Simulation summary

SOGGA run on Pb₆SSe₂Te₃ (P3m1), P_{Se} defect (site 2 of 2), 1/8 substitution finished: calculated widest gap near the Fermi level = 0.341 eV, calculated gap between filled and empty levels = 0.000 eV
GW (G0W0 from r2SCAN) run on monazite-type lanthanum arsenate, V_{O}⁰ defect (site 4 of 4), 24-site supercell (remark: doubtful: a single step from semilocal orbitals may not be sound here) finished: calculated widest gap near the Fermi level = 6.940 eV, calculated gap between filled and empty levels = 6.940 eV
DFT (r2SCAN) run on scandium(III) telluride (Sc₂Te₃) (P1̄), V_{Te}⁰ defect (site 3 of 6), 40-site supercell finished: calculated widest gap near the Fermi level = 0.752 eV, calculated gap between filled and empty levels = 0.000 eV
DFT (r2SCAN) run on Sn₄GeSe₅ (I4) finished: calculated widest gap near the Fermi level = 0.578 eV, calculated gap between filled and empty levels = 0.578 eV
hybrid DFT (HSE06) run on zinc blende indium(III) antimonide (F4̄3m) finished: calculated widest gap near the Fermi level = 0.354 eV, calculated gap between filled and empty levels = 0.354 eV; vs lab value: band gap 0.17 eV (sphalerite, 300 K, direct)
DD-r2SCANH run on pseudobrookite-type magnesium dititanate finished: calculated widest gap near the Fermi level = 5.208 eV, calculated gap between filled and empty levels = 5.208 eV; vs lab value: band gap 3.4 eV (pseudobrookite)
r2SCAN+D3(BJ) run on In₅As₃S₃ (Pm), Sn_{In} defect (next to 4 As), 1/15 substitution finished: calculated widest gap near the Fermi level = 0.645 eV, calculated gap between filled and empty levels = 0.000 eV
hybrid DFT (HSE06) run on Sn2BiSb3Te8 (Cm), neutral Sn-on-Te antisite (site 7 of 8), 42-atom cell finished: calculated widest gap near the Fermi level = 0.450 eV, calculated gap between filled and empty levels = 0.031 eV